* ZB ZnO containing 8.33% lithium and 8.33% indium (cation basis), no applied stress, one SQS realization with cell contents Zn40Li4In4O48: DFT-r2SCAN (remark: not checked against measurements) ΔE vs. wurtzite (B4) 10.6 meV per formula unit
* ZB GaN containing 25% lutetium (cation basis), no applied stress, one SQS realization with cell contents Ga36Lu12N48: DFT-r2SCAN (remark: not checked against measurements) ΔE vs. wurtzite (B4) 63.1 meV per formula unit